Computed values

1. cubic HfCu [Pm-3m]: PET-OMat-S (machine-learned potential) (remark: without LO-TO splitting) highest phonon wavenumber at q = 0 (without LO–TO splitting) 140 1/cm
2. trigonal SiH [P-3m1], -3% equibiaxial strain in (0001): rev-vdW-DF2 (remark: without LO-TO splitting) highest phonon wavenumber at q = 0 (without LO–TO splitting) 2126 1/cm
3. hexagonal ordered NaMg0.5Cd0.5 [P6_3/mmc], uniaxial strain ε = +1.5% along [1-100]: MACE-MPA-0 (machine-learned potential) (remark: without LO-TO splitting) highest phonon wavenumber at q = 0 (without LO–TO splitting) 186 1/cm
4. K2HgF4 [I4/mmm]: PBEsol (remark: without LO-TO splitting) highest phonon wavenumber at q = 0 (without LO–TO splitting) 389 1/cm
5. Zr2SSe3 [P3m1]: PBE+D3(BJ) (remark: without LO-TO splitting) highest phonon wavenumber at q = 0 (without LO–TO splitting) 311 1/cm
6. In2Ga3N5 [R3m]: GFN1-xTB (tight binding) (remark: without LO-TO splitting) highest phonon wavenumber at q = 0 (without LO–TO splitting) 502 1/cm
7. fct PtFe: PBE (remark: without LO-TO splitting) highest phonon wavenumber at q = 0 (without LO–TO splitting) 226 1/cm
8. cubic CaCsH3 [Pm-3m], +2% equibiaxial strain in (111): LDA (remark: without LO-TO splitting) highest phonon wavenumber at q = 0 (without LO–TO splitting) 1061 1/cm